Calculated properties

We ran r²SCAN+rVV10 on a neutral Mn vacancy in Cs2TlMnCl6 (Fm-3m) (40-atom cell, from the pure elements) and found that its E_form is 3.48 eV.